DFT results

Within r²SCAN, monoclinic Sr9Lu2Bi2Se9 (C2/m) is found to have a mass density of 5.57 g/cm3, a formation energy ΔEcp relative to the most competing phases of 61 meV per atom and a cohesive energy per atom of 4.42 eV per atom.
Mg5BeAl8Si6C15 (Cmcm) was studied in DFT-LDA, where its mass density equals 3.15 g/cm3.
orthorhombic Al16Hf7GeO40 (Pmm2) was studied in r²SCAN0, where its mass density equals 5.76 g/cm3 and its formation energy ΔEcp relative to the most competing phases equals 107 meV per atom.
rhombohedral Tl2SrS2 (R-3m) was studied in rev-vdW-DF2, where its mass density equals 6.30 g/cm3 and its formation energy ΔEcp relative to the most competing phases equals -3 meV per atom.
Within BEEF-vdW, cubic Ca3Pd12Ag (Im-3m) is found to have a mass density of 8.82 g/cm3 and a D(EF) of 1.17 per eV per atom.
Within r²SCAN, Ga4NbO8 (C2/m) is found to have a mass density of 5.56 g/cm3, a formation energy ΔEcp relative to the most competing phases of 32 meV per atom and a cohesive energy per atom of 5.34 eV per atom.
Ni8Pt8B (Amm2) was studied in r²SCAN, where its mass density equals 15.61 g/cm3, its formation energy ΔEcp relative to the most competing phases equals 20 meV per atom, its cohesive energy per atom equals 5.37 eV per atom and its D(EF) equals 0.89 per eV per atom.
Within r²SCAN, tetragonal MoMn7Sb4 (P4mm) is found to have a mass density of 7.20 g/cm3, a formation energy ΔEcp relative to the most competing phases of 77 meV per atom, a cohesive energy per atom of 3.29 eV per atom and a D(EF) of 0.53 per eV per atom.
Within r²SCAN, Pa2U2Hf5P10 (P-1) is found to have a mass density of 9.04 g/cm3, a formation energy ΔEcp relative to the most competing phases of 35 meV per atom, a cohesive energy per atom of 6.07 eV per atom and a D(EF) of 0.45 per eV per atom.
orthorhombic ThTaN3 (Cmcm) was studied in r²SCAN, where its mass density equals 11.62 g/cm3, its formation energy ΔEcp relative to the most competing phases equals 152 meV per atom, its cohesive energy per atom equals 7.21 eV per atom and its D(EF) equals 0.04 per eV per atom.
Within r²SCAN, trigonal Ni3BeSi2 (P-3m1) is found to have a mass density of 6.57 g/cm3, a formation energy ΔEcp relative to the most competing phases of 46 meV per atom, a cohesive energy per atom of 4.98 eV per atom and a D(EF) of 0.29 per eV per atom.
Within GGA-PBEsol, LiRuAl2 (Fm-3m) is found to have a mass density of 5.04 g/cm3, a formation energy ΔEcp relative to the most competing phases of 47 meV per atom and a D(EF) of 0.38 per eV per atom.
rhombohedral bismuth nickelate (R3c) was studied in r²SCAN+U, where its mass density equals 9.05 g/cm3, its formation energy ΔEcp relative to the most competing phases equals 75 meV per atom and its D(EF) equals 0.16 per eV per atom.
orthorhombic Nd2Ni2In (Cmmm) was studied in r²SCAN, where its mass density equals 7.85 g/cm3, its formation energy ΔEcp relative to the most competing phases equals -26 meV per atom and its D(EF) equals 0.59 per eV per atom.
trigonal Li7CaBi (P3m1) was studied in r²SCAN+rVV10, where its mass density equals 2.49 g/cm3, its formation energy ΔEcp relative to the most competing phases equals 102 meV per atom, its cohesive energy per atom equals 2.01 eV per atom and its D(EF) equals 0.30 per eV per atom.
monoclinic Na5WSbSe2S6 (Pm) was studied in r²SCAN, where its mass density equals 3.31 g/cm3, its formation energy ΔEcp relative to the most competing phases equals 15 meV per atom and its cohesive energy per atom equals 3.51 eV per atom.
hexagonal CsNbTe2 (P6_3/mmc) was studied in r²SCAN, where its mass density equals 6.40 g/cm3, its formation energy ΔEcp relative to the most competing phases equals 158 meV per atom and its cohesive energy per atom equals 3.66 eV per atom.
triclinic TlCaAl3Si5O16 (P-1) was studied in r²SCAN+rVV10, where its mass density equals 3.46 g/cm3, its formation energy ΔEcp relative to the most competing phases equals 37 meV per atom and its cohesive energy per atom equals 6.35 eV per atom.
Within r²SCAN, trigonal TlY2Sc6Se3S9 (P-3m1) is found to have a mass density of 3.55 g/cm3, a formation energy ΔEcp relative to the most competing phases of 91 meV per atom, a cohesive energy per atom of 5.28 eV per atom and a D(EF) of 0.31 per eV per atom.
Within r²SCAN, tetragonal Mg3Pd20Si6 (I4/mmm) is found to have a mass density of 8.77 g/cm3, a formation energy ΔEcp relative to the most competing phases of 53 meV per atom, a cohesive energy per atom of 4.58 eV per atom and a D(EF) of 0.21 per eV per atom.
Within r²SCAN+rVV10, orthorhombic tin telluride (Cmcm) is found to have a mass density of 6.46 g/cm3, a formation energy ΔEcp relative to the most competing phases of 26 meV per atom and a cohesive energy per atom of 3.24 eV per atom. As measured, SnTe (Fm-3m) has a density of 6.15 g/cm³ (solid at the melting point) and a cohesive energy of 568 kJ/mol (heats of formation).
Within r²SCAN+rVV10, tetragonal AgCuCdGeSe4 (I-4) is found to have a mass density of 5.75 g/cm3, a formation energy ΔEcp relative to the most competing phases of 13 meV per atom and a cohesive energy per atom of 3.31 eV per atom.
Within r²SCAN, trigonal Au4Ti10N7 (P-3m1) (nonmagnetic calculation) is found to have a mass density of 8.93 g/cm3, a cohesive energy per atom of 5.91 eV per atom and a D(EF) of 0.427 per eV per atom.
monoclinic SnP4O11 (C2/m) was studied in r²SCAN+rVV10, where its mass density equals 3.08 g/cm3, its formation energy ΔEcp relative to the most competing phases equals 36 meV per atom and its cohesive energy per atom equals 5.18 eV per atom.
Within r²SCAN, trigonal Ti3H (P-3m1) is found to have a mass density of 4.47 g/cm3, a formation energy ΔEcp relative to the most competing phases of 55 meV per atom, a cohesive energy per atom of 4.25 eV per atom and a D(EF) of 0.69 per eV per atom.
triclinic Sr8Bi3SbTe2 (P1) was studied in r²SCAN+rVV10, where its mass density equals 5.62 g/cm3, its formation energy ΔEcp relative to the most competing phases equals -5 meV per atom and its cohesive energy per atom equals 3.64 eV per atom.
Within r²SCAN, orthorhombic Ce3BiGe4O16 (C222) is found to have a mass density of 6.01 g/cm3, a formation energy ΔEcp relative to the most competing phases of 76 meV per atom and a cohesive energy per atom of 5.51 eV per atom.
Ta2Co3Ga (P63/mmc) was studied in GGA-PBEsol, where its mass density equals 13.19 g/cm3, its formation energy ΔEcp relative to the most competing phases equals 14 meV per atom and its D(EF) equals 1.19 per eV per atom.
Within GGA-PBEsol, orthorhombic YFe11Si (Imm2) is found to have a mass density of 7.78 g/cm3, a formation energy ΔEcp relative to the most competing phases of 53 meV per atom and a D(EF) of 1.04 per eV per atom.
hexagonal LaCo3Ni2 (P6/mmm) was studied in r²SCAN, where its mass density equals 8.39 g/cm3, its formation energy ΔEcp relative to the most competing phases equals 101 meV per atom, its cohesive energy per atom equals 4.59 eV per atom and its D(EF) equals 1.01 per eV per atom.
tetragonal La6ThUO8Te5 (I4mm) was studied in r²SCAN, where its mass density equals 7.40 g/cm3, its formation energy ΔEcp relative to the most competing phases equals 37 meV per atom, its cohesive energy per atom equals 6.40 eV per atom and its D(EF) equals 0.02 per eV per atom.
Within r²SCAN, tetragonal Cu2SeS (I-42d) is found to have a mass density of 5.32 g/cm3, a formation energy ΔEcp relative to the most competing phases of 18 meV per atom, a cohesive energy per atom of 3.55 eV per atom and a D(EF) of 0.82 per eV per atom.